Simulation summary

Formula & Symmetry & Case & Functional & Remark & Result & measured \\
\hline
W$_{2}$GeSi$_{3}$ & #38 & Bi dopant on a Ge site (BiGe), 25% Bi substitution & PBEsol & - & lattice parameter along the a axis 4.612 angstrom; unit cell dimension b 4.621 angstrom; unit-cell parameter c 8.032 angstrom; average bond length at the dopant site (10 nearest neighbors) 2.758 angstrom; relative variation of the volume per atom 3.426 % & - \\
BaPbSO$_{6}$ & #216 & - & AM05 & doubtful: the average over energy may be far from the value at the Fermi level itself, and can even change the other way & average DOS within approximately ±0.4 eV of the Fermi level 0.797 states/eV per atom & - \\
Sn$_{4}$Cu$_{3}$Au & #164 & - & PET-MAD-S 1.6 (machine-learned potential) & - & θ$_{D}$ from the mean sound velocity 219.1 K & - \\
Ge$_{3}$Si$_{5}$ & #25 & neutral Si vacancy (VSi) (site 5 of 5), 32-atom simulation cell, Ge-rich chemical potentials & MACE-MPA-0 (machine-learned potential) & - & formation enthalpy 2.73 eV & - \\
Mg6S4TeSe & P3 & - & PBEsol & - & bulk modulus B$_{0}$ 51 GPa & - \\
BC8 Si & - & (110) facet, H-capped slab of thickness 11.8 Å & PBE & - & centre-to-centre vertical distance between the film's highest and lowest atoms other than hydrogen 11.54 angstrom; shortest distance between non-H atoms 2.316 angstrom & - \\
Ga$_{2}$PAs & #160 & Sn dopant on a Ga site (SnGa) (next to 4 As), 1 of 16 replaced & PBEsol & - & theoretical maximum gap around the Fermi energy 0.704 eV; theoretical electronic gap between occupied and empty levels 0.000 eV & undoped GaP0.5As0.5 (alloy, F-43m): band gap 2.05 eV \\
InS & #194 & free-standing 2D crystal, thickness of 2 layers & r2SCAN+D3(BJ) & - & electron affinity (EA) 4.49 eV & - \\
Sn$_{3}$C$_{2}$Ge & #156 & (11$\bar{2}$0) facet, 5.6 Å thick layer & PBEsol & - & average DOS within approximately ±0.2 eV of the Fermi level 0.453 states/eV per atom & - \\
NbAsP & #12 & (100) facet, 4.0 Å thick layer & r²SCAN & - & surface energy γ 1.92 J/m² & - \\
TiTaRu$_{2}$ & #123 & (110) facet, 8.8 Å thick layer & PET-MAD-S 1.6 (machine-learned potential) & - & surface energy γ 2.47 J/m² & - \\
SbSeI & #14 & neutral Se antisite on the I site (SeI), 36-atom supercell & PBE0 & - & theoretical maximum gap around the Fermi energy 1.481 eV; theoretical electronic gap between occupied and empty levels 0.926 eV; maximum spin magnetic moment on a single atom 0.359 μ_B & undoped SbSeI (Pnma): optical gap 1.63 eV (optical absorption) \\